LDA predicts that the LaGa2Si2(10-11) surface [P-3m1] (13.0 Å thin film) (remark: doubtful: it includes the strain energy of another functional's geometry) has a surface formation energy of 0.97 J m-2.
r2SCAN predicts that the YScCS(11-20) surface [P63mc] (5.3 Å thin film) has a surface formation energy of 1.74 J m-2.
PBEsol gives the HfNb2Mo8(001) surface [C2/m] (20.6 Å thin film) a surface formation energy of 3.34 J m-2.
r²SCAN+SOC gives the (100) surface of Ba4BiI5 [Immm] (10.3 Å film) (remark: doubtful: it includes the strain energy of another functional's geometry) a surface formation energy of 0.35 J m-2.
r²SCAN-L gives the (110) surface of Cu4Si [I4/m] (7.9 Å film) (remark: doubtful: it includes the strain energy of another functional's geometry) a surface formation energy of 1.58 J m-2.
PET-OMAD-S (machine-learned potential) predicts that the ScAu2AgGa2(11-20) surface [P-3m1] (4.4 Å thin film) has a surface formation energy of 1.05 J m-2.
N12 gives the dipotassium ditelluride(11-20) surface [P63/mmc] (13.9 Å thin film) (remark: doubtful: it includes the strain energy of another functional's geometry) a surface formation energy of 0.19 J m-2.
r2SCAN gives the (100) surface of SrRuP [P4/nmm] (4.0 Å film) a surface formation energy of 1.19 J m-2.
HSE03 predicts that the (10-10) surface of Ta2Fe3Co [P63/mmc] (4.1 Å film) (remark: doubtful: it includes the strain energy of another functional's geometry) has a surface formation energy of 2.50 J m-2.
MACE-MPA-0 (machine-learned potential) predicts that the CoMoAs2(10-10) surface [P63/mmc] (14.8 Å thin film) has a surface formation energy of 1.33 J m-2.
PBEsol gives the ZrCuSiP(100) surface [P4/nmm] (7.1 Å thin film) a surface formation energy of 2.01 J m-2.
PBEsol gives the (100) surface of HfCuSi2 [P4/nmm] (9.1 Å film) a surface formation energy of 2.22 J m-2.
PBEsol predicts that the (100) surface of Na2TlPO4 [I-42m] (14.1 Å film) has a surface formation energy of 0.52 J m-2.
HSE06 gives the (11-20) surface of CdHgTe2 [P3m1] (6.9 Å film) a surface formation energy of 0.16 J m-2.
PBEsol gives the Hg2ZnSTe2(100) surface [I-4m2] (6.5 Å thin film) a surface formation energy of 0.25 J m-2.
PBEsol predicts that the NiVO4(110) surface [C2/m] (10.5 Å thin film) has a surface formation energy of 0.57 J m-2.
r²SCAN+SOC gives the TiTa(100) surface [P4/nmm] (14.7 Å thin film) a surface formation energy of 2.14 J m-2.
LDA predicts that the TaRuCo2(100) surface [I4/mmm] (9.2 Å thin film) (remark: doubtful: it includes the strain energy of another functional's geometry) has a surface formation energy of 3.43 J m-2.
vdW-DF2 gives the CaZn2P2(10-11) surface [P-3m1] (12.3 Å thin film) a surface formation energy of 0.91 J m-2.
r²SCAN+SOC predicts that the Au4Si(001) surface [C2221] (3.9 Å thin film) (remark: doubtful: it includes the strain energy of another functional's geometry) has a surface formation energy of 1.24 J m-2.
r2SCAN predicts that the PdZnIn4(101) surface [P4/mmm] (14.8 Å thin film) has a surface formation energy of 0.71 J m-2.
LDA gives the (001) surface of Nb5Ru6Pd [Immm] (19.1 Å film) (remark: doubtful: it includes the strain energy of another functional's geometry) a surface formation energy of 2.97 J m-2.
HSEsol gives the Hf4InSn(101) surface [P4/mcc] (6.5 Å thin film) (remark: doubtful: it includes the strain energy of another functional's geometry) a surface formation energy of 1.77 J m-2.
PBEsol gives the (11-20) surface of KHBr2 [P63/mmc] (10.2 Å film) a surface formation energy of 0.10 J m-2.
r2SCAN gives the ScRu2CoGa4(11-20) surface [R-3m] (8.5 Å thin film) a surface formation energy of 1.53 J m-2.
PET-OMAD-S (machine-learned potential) predicts that the (100) surface of VW [P4/nmm] (9.2 Å film) has a surface formation energy of 3.51 J m-2.
r2SCAN predicts that the (010) surface of Pd4Te [Fdd2] (13.2 Å film) (remark: doubtful: it includes the strain energy of another functional's geometry) has a surface formation energy of 0.59 J m-2.
HISS predicts that the (110) surface of YPd2Sn [Fm-3m] (4.7 Å film) (remark: doubtful: it includes the strain energy of another functional's geometry) has a surface formation energy of 1.02 J m-2.
LDA predicts that the MgCo4Ge6(001) surface [I-42m] (8.6 Å thin film) (remark: doubtful: it includes the strain energy of another functional's geometry) has a surface formation energy of 1.72 J m-2.
PBEsol gives the TaMoN2(11-20) surface [P-3m1] (8.6 Å thin film) a surface formation energy of 2.71 J m-2.
PET-OMAD-S (machine-learned potential) predicts that the (010) surface of InGa3PSb3 [P1] (8.5 Å film) has a surface formation energy of 0.46 J m-2.
r²SCAN+D3(BJ)-ATM gives the Ti2AlC(11-20) surface [R3m] (6.1 Å thin film) a surface formation energy of 2.72 J m-2.